First-principles data

crystal	space group	case	measured	functional	remark	result
BaSnSTe	Pmm2	-	-	PET-OMat-S (machine-learned potential)	without LO-TO splitting	highest zone-center phonon 239 cm-1
Mg-Au compound Mg$_{3}$Au	P6$_{3}$/mmc	under biaxial strain of +1.6% in the (0001) plane	unstrained Mg3Au (DO18, P63/mmc): a = 4.64, c = 8.46 Å	DFT-PBE	-	lattice constant a 4.782 Å; lattice constant c 8.483 Å; density 5.336 g/cm³; mean distance to the nearest neighbour 2.765 Å; shortest distance from Mg to its first shell of neighbours 2.761 Å; longest distance from Mg to its first shell of neighbours 3.129 Å
Ir2CoPtAl4	Cmmm	-	-	MACE-MPA-0 (machine-learned potential)	-	shear modulus (Hill average) 77.18 GPa; Young's modulus (Hill average) 207.2 GPa; Poisson's ratio (Hill average) 0.343; longitudinal speed of sound in a polycrystal 5.283 km/s; transverse speed of sound in a polycrystal 2.586 km/s; elastic Debye temperature 363.8 K
Pd-Au-Sn compound PdAuSn$_{8}$	C222	[010] axis strained uniaxially by +1.6%	-	DFT-PBEsol	-	lattice constant a 6.440 Å; lattice constant b 11.77 Å; lattice constant c 6.408 Å; density 8.571 g/cm³; mean distance to the nearest neighbour 2.799 Å; shortest distance from Pd to its first shell of neighbours 2.790 Å
TiSSe	-	sheet	-	DFT-r2SCAN	doubtful	hole mass (harmonic mean over directions) 0.772 m_e
Ni-Pd compound NiPd	P4mm	-	-	MEAM (force field)	-	transverse speed of sound in a polycrystal 2.499 km/s; elastic Debye temperature 355.4 K
YSc2AlN4	R3m	-	-	HSE06+D3(BJ)	-	calculated smallest direct gap 2.449 eV
GeSiN2O	Cc	+2% uniaxial strain along [010]	-	BLYP	-	volume 13.7 Å³/atom
gallium selenide	P6$_{3}$/mmc	in the GaTe lattice	unstrained GaSe (ε, P-6m2): highest zone-centre phonon = 308 cm⁻¹ (298 K, A1' mode, Raman)	r2SCAN+D4	without LO-TO splitting	highest zone-center phonon 274 cm-1
ordered Si$_{0.5}$Ge$_{0.5}$	R$\bar{3}$m	under biaxial strain of +3% in the (10$\bar{1}$0) plane	-	DFT-PBE	-	lattice constant a 3.957 Å; lattice constant c 20.04 Å; density 3.616 g/cm³; mean distance to the nearest neighbour 2.441 Å; shortest distance from Ge to its first shell of neighbours 2.467 Å; longest distance from Ge to its first shell of neighbours 2.494 Å
cubic SrZrO3	Pm-3m	-	SrZrO3 (perovskite, Pnma): Young's modulus = 170 GPa	RPBE	-	shear modulus (Hill average) 87.69 GPa; Young's modulus (Hill average) 218.3 GPa; elastic constant C11 286.3 GPa; elastic constant C12 70.61 GPa; elastic constant C44 76.34 GPa
aluminum chloride	-	2D sheet	-	DFT (LDA)	-	lowest optical phonon at the zone centre (negative if imaginary) 112.7 cm⁻¹